First-principles data

formula & space group & case & theory & result & measured \\
\hline
Cu₄W & C2/m & - & DFT-PBEsol & density of states within about 0.4 eV of the Fermi level 0.452 states/eV per atom & - \\
Nb₃SeTe₈ & C2/m & - & HISS & density of states within about 0.4 eV of the Fermi level 0.424 states/eV per atom & - \\
Ir₂Ta₂La & Fmmm & - & HISS & density of states within about 0.4 eV of the Fermi level 0.504 states/eV per atom & - \\
MoNbTi₆C₄ & R3m & - & SOGGA & density of states within about 0.4 eV of the Fermi level 0.719 states/eV per atom & - \\
Ga₂NiZr₆ & P-62m & - & DFT (LDA) & density of states within about 0.4 eV of the Fermi level 1.111 states/eV per atom & - \\
Mn3CuN & P-4m2 & - & DFT-PBEsol & density of states within about 0.4 eV of the Fermi level 0.844 states/eV per atom; highest zone-centre vibration of the computed cell 761.6 cm⁻¹; largest spin moment on one atom 2.223 μB & Mn3CuN (tetragonal, P4/mmm): ordered moment 1.12 μB (for Mn, Mn III site, approximate) \\
ZrFePt2 & C2/m & - & DFT-PBEsol & density of states within about 0.4 eV of the Fermi level 0.597 states/eV per atom; spin polarisation near the Fermi level -82.11 %; highest zone-centre vibration of the computed cell 228.9 cm⁻¹; largest spin moment on one atom 2.132 μB & - \\
PdTaHfSb₃ & I2₁2₁2₁ & - & DFT (LDA) & density of states within about 0.4 eV of the Fermi level 0.572 states/eV per atom & - \\
MoSi5C6 & P3m1 & - & rSCAN & density of states within about 0.4 eV of the Fermi level 0.170 states/eV per atom & - \\
CuRuZrSc & Imm2 & - & HSE12s & density of states within about 0.4 eV of the Fermi level 0.493 states/eV per atom & - \\
MoSSe & Pnma & - & DFT-PBEsol & density of states within about 0.4 eV of the Fermi level 0.420 states/eV per atom; shear modulus (Hill average) 73.24 GPa; Young's modulus (Hill average) 183.6 GPa; Poisson's ratio (Hill average) 0.253; longitudinal speed of sound in a polycrystal 5.720 km/s; transverse speed of sound in a polycrystal 3.289 km/s & - \\
CoZnTi₄N₂ & Amm2 & - & DFT-PBEsol & density of states within about 0.4 eV of the Fermi level 0.634 states/eV per atom; highest zone-centre vibration of the computed cell 634.1 cm⁻¹ & - \\
CuNb₂ & P4/nmm & - & DFT-r2SCAN & density of states within about 0.4 eV of the Fermi level 0.722 states/eV per atom & - \\
Zr₆CN₅ & R32 & fixed Nb₆CN₅ cell & AM05 & density of states within about 0.4 eV of the Fermi level 0.519 states/eV per atom & - \\
SnAu₄Ag & F-43m & - & r²SCAN+rVV10 & density of states within about 0.4 eV of the Fermi level 0.442 states/eV per atom & - \\
RuOsSe₄ & P2₁/c & - & DFT-PBEsol & density of states within about 0.4 eV of the Fermi level 0.433 states/eV per atom; shear modulus (Hill average) 108.7 GPa; Young's modulus (Hill average) 269.1 GPa; highest zone-centre vibration of the computed cell 278.0 cm⁻¹; energy of mixing from RuSe2 and OsSe2 in the Pa-3 structure -1.141 meV/atom; Poisson's ratio (Hill average) 0.238 & - \\
InCu₂Ca & Pmma & - & AM05 & density of states within about 0.4 eV of the Fermi level 0.423 states/eV per atom & - \\
ordered Ba₀.₂₅Sr₀.₂₅Ca₀.₅NiSi & I4mm & - & BLYP & density of states within about 0.4 eV of the Fermi level 0.689 states/eV per atom & - \\
MoMgSe₄ & C2/c & - & DFT (LDA) & density of states within about 0.4 eV of the Fermi level 0.388 states/eV per atom & - \\
Pd₃V & R-3m & - & DFT-r2SCAN & density of states within about 0.4 eV of the Fermi level 0.933 states/eV per atom; spin polarisation near the Fermi level 53.67 %; largest spin moment on one atom 1.762 μB & - \\
ZnPd2Si2 & C2/m & - & DFT (LDA) & density of states within about 0.4 eV of the Fermi level 0.309 states/eV per atom & - \\
PdNiCo₄Y₆ & I4/mmm & under uniaxial strain of +2.4% in the [100] direction & r²SCAN+rVV10 & density of states within about 0.4 eV of the Fermi level 0.471 states/eV per atom; spin polarisation near the Fermi level 19.06 %; largest spin moment on one atom 1.383 μB & - \\
AgZnAu₄Cd₂Ba₂ & C222 & - & vdW-DF-cx & density of states within about 0.4 eV of the Fermi level 0.411 states/eV per atom & - \\
CuWSe4 & P2/c & - & DFT-r2SCAN & density of states within about 0.4 eV of the Fermi level 0.482 states/eV per atom & - \\
TiTeSe & Cm & - & HSE12+SOC & density of states within about 0.4 eV of the Fermi level 0.217 states/eV per atom & - \\
Zn₃Rh₆Nb₂Hf & Immm & - & DFT-PBEsol & density of states within about 0.4 eV of the Fermi level 0.608 states/eV per atom; highest zone-centre vibration of the computed cell 229.5 cm⁻¹ & - \\
AlWNb & Imma & - & DFT-r2SCAN & density of states within about 0.4 eV of the Fermi level 0.608 states/eV per atom; highest zone-centre vibration of the computed cell 524.8 cm⁻¹ & - \\
zirconium trialuminide (ZrAl₃) & R-3m & - & DFT-HSE06 & density of states within about 0.4 eV of the Fermi level 0.335 states/eV per atom & - \\
AlAgTeSe & Pm & - & PBEsol+D3(BJ) & density of states within about 0.4 eV of the Fermi level 0.087 states/eV per atom & - \\
PtMoTiHf & I4/mmm & - & DFT-HSE06 & density of states within about 0.4 eV of the Fermi level 0.497 states/eV per atom; highest zone-centre vibration of the computed cell 278.8 cm⁻¹; energy of mixing from Hf2MoPt and Ti2MoPt in the P4/mmm structure 32.95 meV/atom & - \\
Al₃In₃N₅As & P3m1 & - & DFT-r2SCAN & density of states within about 0.4 eV of the Fermi level 0.121 states/eV per atom & - \\
CdPt₂Sc & Fmmm & - & WC & density of states within about 0.4 eV of the Fermi level 0.364 states/eV per atom & - \\